Calculated properties

## Ca<sub>2</sub>LaGeN (No. 127), temperature: 300, bands: hse06, doping: 20
Boltzmann transport at a constant relaxation time (r²SCAN's bands fitted to HSE06's, with spin-orbit coupling) results
thermopower at 300 K for electron doping of 10²⁰ cm⁻³ within the constant scattering time approximation: -66 uV/K
electron conductivity effective mass m*<sub>c</sub> (n = 10²⁰ cm⁻³, T = 300 K): 0.25 m0
Fermi surface complexity factor at 300 K for an electron concentration of 10²⁰ cm⁻³: 2.8
p-type Seebeck coefficient S (CRTA, p = 10²⁰ cm⁻³, T = 300 K): 74 uV/K
inertial (conductivity) effective mass at 300 K with 10²⁰ holes/cm³: 0.20 m0
Fermi surface complexity factor at 300 K for a hole concentration of 10²⁰ cm⁻³: 4.6

## ZnAl2SnAs4 (I-4)
HSE06+D3 results
total magnetic moment per atom: 0.00 μB per atom

## intermetallic ScTiRu<sub>2</sub> (No. 123)
DFT-PBEsol results
mass per unit volume: 8.18 g/cm3
signed distance to the hull of all other phases (positive above): -5 meV per atom
density of states at the Fermi energy: 0.46 per eV per atom

## Mg2AlF7 (P-1)
DFT-r2SCAN results
electronic contribution to the dielectric constant from r2SCAN: 1.97